First-principles data

r2SCANh predicts that DyCuS$_2$ (dysprosium copper sulfide) in Pnma, #62 (remark: 4f levels left out) has a calculated E$_g$ (direct) of 2.61 eV.
HSE06 predicts that Be$_3$HCl$_5$ in Cc, #9 has a calculated E$_g$ (direct) of 6.80 eV.
HSE06 gives Na$_2$NiC$_2$ (sodium nickel carbide) in P$\bar{3}$m1, #164 a calculated E$_g$ (direct) of 0.50 eV.
HSE06 predicts that HfSO$_7$Te in P3, #143 has a calculated E$_g$ (direct) of 6.26 eV.
HSE06 predicts that Li2MgHfO4 in I-4m2 has a calculated E$_g$ (direct) of 5.45 eV.
HSE06 gives Ra$_2$BiTaO$_6$ (radium bismuth tantalum oxide) in P4/mmm, #123 a calculated E$_g$ (direct) of 2.44 eV and a density of 9.52 g/cm³.
r2SCAN predicts that potassium lutetium tetrafluoride in Pmn21, #31 has a calculated E$_g$ (direct) of 7.55 eV.
HSE06 predicts that Cs5AuSn4 in Cc has a calculated E$_g$ (direct) of 1.40 eV.
Experimentally, AlAs (F-43m) has a smallest direct gap of 3.02 eV (298 K, at zone centre). HSE06 gives aluminium arsenide (AlAs) in Pbam, #55 a calculated E$_g$ (direct) of 2.34 eV.
HSE06 predicts that Rb$_3$LaI$_6$ (rubidium lanthanum iodide) in R3, #146 has a calculated E$_g$ (direct) of 4.79 eV.
r2SCAN+rVV10 gives Cs$_2$HgFeC$_6$N$_6$ in Fm$\bar{3}$m, #225 a calculated E$_g$ (direct) of 4.14 eV.
r2SCAN predicts that Ca$_2$CuZn$_2$P$_3$ (calcium copper zinc phosphide) in P6$_3$/mmc, #194 has a calculated E$_g$ (direct) of 0.74 eV.
HSE06 predicts that K$_4$ZnP$_2$ (potassium zinc phosphide) in R$\bar{3}$m, #166 has a calculated E$_g$ (direct) of 1.76 eV.
HSE06 predicts that silver copper selenide (AgCuSe) in P2$_1$2$_1$2$_1$, #19 has a calculated E$_g$ (direct) of 0.75 eV.
r2SCAN gives LaBe$_2$H$_7$ (lanthanum beryllium hydride) in P1, #1 a calculated E$_g$ (direct) of 3.59 eV.
HSE06 predicts that Mg$_3$NF$_3$ in Pm$\bar{3}$m, #221 has a calculated E$_g$ (direct) of 5.36 eV.
HSE06 predicts that NaBeH$_3$ (sodium beryllium hydride) in P2$_1$2$_1$2$_1$, #19 has a calculated E$_g$ (direct) of 6.50 eV.
r2SCAN predicts that MnSbF8 in P21 has a calculated E$_g$ (direct) of 1.16 eV.
HSE06 gives AsI$_2$F$_3$ in I$\bar{4}$, #82 a calculated E$_g$ (direct) of 2.18 eV.
HSE06 predicts that CdI2-type hafnium(IV) sulfide has a calculated E$_g$ (direct) of 2.78 eV.
HSEsol predicts that Cu2HgHfTe4 in Pma2 has a calculated E$_g$ (direct) of 1.86 eV, a calculated energy gap including spin-orbit interaction of 1.79 eV, a density of 7.31 g/cm³ and an E$_{compound}$ − E$_{competing}$ phases of 38 meV atom⁻¹.
HSE06 predicts that Au3SI in R3m has a calculated E$_g$ (direct) of 3.28 eV.
HSE06 predicts that BiIrS$_3$ (bismuth iridium sulfide) in Pnma, #62 has a calculated E$_g$ (direct) of 1.84 eV.
HSE06 predicts that Mg3TeO6 in R3 has a calculated E$_g$ (direct) of 5.15 eV.